{"formula": "ZnCu2Y2", "sg": "Immm", "xc": "hybrid DFT (HSE06)", "D(E) averaged from about 0.2 eV below to about 0.2 eV above E_F [states/eV per atom]": 0.598}
{"formula": "NiSrGeN", "sg": "P4/nmm", "xc": "r2SCAN+rVV10", "remark": "doubtful", "D(E) averaged from about 0.2 eV below to about 0.2 eV above E_F [states/eV per atom]": 0.262}